| compound | symmetry | case | theory | result |
|---|---|---|---|---|
| PtS$_{10}$Sn$_{2}$Zr$_{2}$ | #164 | - | HSE06+D3(BJ) | calculated largest energy gap near the Fermi level 1.335 eV; calculated E$_{gap}$ (HOMO-LUMO) 1.335 eV |
| MoTaW$_{2}$ | #216 | (1 1 0) slab, 9.0 Å film | DFT-HSE06 | calculated band gap 0.00 eV |